YFe4As2 (P42/mnm), (100) surface, 3.6 Å film | HISS | DOS within ~0.2 eV of EF: 0.295 states/eV per atom | spin polarisation near the Fermi level: 52.81 % | largest local spin magnetic moment μ_spin: 3.054 μ_B
(11-20) Hf2ZrC2N surface (P3m1), thickness t = 8.1 Å | PBEsol | DOS within ~0.2 eV of EF: 0.283 states/eV per atom